Computed values

* FeAl intermetallic (space group R3̄m): GGA-PBEsol a-axis lattice constant 4.025 Å, length of lattice vector c 4.928 Å, D_calc 5.966 g/cc, average distance from each atom to its closest neighbor 2.464 Å, average distance from Fe to its 8 nearest neighbors 2.465 Å [expt.: FeAl (Pm-3m): density 5.56 g/cm³]
* Ta₆C₂N (space group P312): r²SCAN a-axis lattice constant 5.360 Å, length of lattice vector c 4.920 Å
* zirconium titanium palladium silicide (Zr₂TiPdSi₄) (space group Pm), Ge at the Si position (Ge(Si)) (next to 2 Pd, 5 Si, 2 Ti and 3 Zr), 25% Ge: r²SCAN a-axis lattice constant 5.332 Å, length of lattice vector b 3.753 Å, length of lattice vector c 6.644 Å, ⟨d⟩ from the doped site to its 12 NNs 2.864 Å, change in average atomic volume 1.924 %
* cobalt nickel silicide (CoNiSi₄) (space group C2/m): GGA-PBEsol a-axis lattice constant 12.50 Å, length of lattice vector b 3.768 Å, length of lattice vector c 6.540 Å, D_calc 5.035 g/cc, average distance from each atom to its closest neighbor 2.293 Å, β (conventional cell) 100.0 deg